Simulation summary

Compound & Space group & Case & Method & Result \\
\hline
CuCaTeF & No. 129 & +1.5% biaxial strain parallel to (001) & PBEsol & total energy per atom referenced to zero strain 2.203 meV/atom; mean in-plane stress (negative in compression) 1.350 GPa \\
ordered In$_{0.5}$Ga$_{0.5}$P$_{0.5}$As$_{0.5}$ & No. 25 & -3.6% strain applied along the [001] axis & PET-OMat-S+D3(BJ) (machine-learned potential) & total energy per atom referenced to zero strain 5.778 meV/atom; uniaxial stress (tension positive) -2.041 GPa \\
Bi$_2$O$_2$Se & No. 139 & shear strain of +3.6% between the [100] and [001] directions & optB88-vdW & total energy per atom referenced to zero strain 1.676 meV/atom; shear stress 0.782 GPa \\
P & No. 38 & +2% biaxial strain in (001), no Poisson relaxation & r2SCAN+D3(BJ) & total energy per atom referenced to zero strain 6.069 meV/atom; mean in-plane stress (negative in compression) 2.281 GPa \\
TlCs$_4$I$_4$Cl & No. 79 & -0.8% strain applied along the [100] axis & PBEsol & total energy per atom referenced to zero strain 0.166 meV/atom; uniaxial stress (tension positive) -0.131 GPa \\
tetragonal perovskite NbKO$_3$ & - & -4.5% strain applied along the [001] axis & PET-MAD-S 1.6 (machine-learned potential) & total energy per atom referenced to zero strain 11.41 meV/atom; uniaxial stress (tension positive) -3.674 GPa \\
Ti$_2$ZrLuP$_2$ & No. 107 & -0.75% biaxial strain parallel to (001) & MACE-MPA-0 (machine-learned potential) & total energy per atom referenced to zero strain 1.714 meV/atom; mean in-plane stress (negative in compression) -2.155 GPa \\
SnTlScBr$_6$ & No. 149 & -1.5% strain applied along the [1-100] axis & r2SCAN & total energy per atom referenced to zero strain 0.230 meV/atom; uniaxial stress (tension positive) -0.132 GPa \\